First-principles data

crystal & case & functional & remark & ¹⁷O QCC (C_Q) [MHz] \\
\hline
a-InGaZnO4 model prepared by cooling at 270 K/ps & O atom (bonded to 2 In and 1 Ga; 1.74 Å from the defect) at interstitial H (charge -1; as a hydroxyl; nearest metals In at 2.5 Å, In at 2.5 Å, In at 2.8 Å, Zn at 2.8 Å and In at 3.0 Å) & HSE06 on r2SCAN geometries & such values missed their lab check; a learned potential made the glass; metals trap two of the electrons, and in HSE06 such forms are almost never as stable as charge +1 & -2.82 \\